First-principles data

At the r2SCAN ΔSCF on r2SCAN+rVV10 geometries level, a surface Cu atom (bonded to 9 Cu, and to N of the adsorbate; 0.3 Å above the adsorbate-free surface's top heavy atom) beside intact adsorbed trimethyl(pyrrolidino)silane on bare Cu(111) slab (at a coverage of 0.67/nm²) (remark: its lab check passed, but had no case like this) shows a Cu 2p3/2 core-level binding energy relative to E$_F$ (calibrated against one experimental peak) of 932.35 eV, a binding energy offset of the copper 2p3/2 photoemission peak from the substrate's own peak of -0.45 eV, an initial-state contribution to the substrate-referenced copper 2p3/2 binding-energy shift of -0.52 eV and a final-state relaxation term in BE(Cu 2p3/2) − BE(substrate Cu 2p3/2) of 0.07 eV.